Computed values

formula	method	r_Mo–C (new bond in product 1) [Å]	Mayer bond order (MBO) of the newly formed Mo–C bond in the first product	Mo Hirshfeld charge (first product) [e]	interatomic distance R(Al-H) of the newly created bond in the second product [Å]	second-product Mayer bond order for the newly created Al–H bond	charge on the aluminum centre in the second product by Hirshfeld partitioning [e]
gas-phase ligand exchange MoH2(EtCp)2 + Al(CH3)3 → MoH(EtCp)2(CH3) + AlH(CH3)2	ωB97X-D3(BJ)	2.23	0.97	0.41	1.59	0.94	0.55